Calculated properties

Crystal & Symmetry & Theory & Result \\
\hline
BaSrMo$_{2}$O$_{8}$ & I$\bar{4}$m2, tetragonal & DFT-PBEsol & G$_{VRH}$ 18.58 GPa; VRH Young's modulus 50.58 GPa; C11 110.8 GPa; C12 21.70 GPa; C13 36.49 GPa; C33 144.6 GPa \\
BaMgO2 & P3121 & vdW-DF3-opt1 & mean atomic volume 16.9 Å^3/atom \\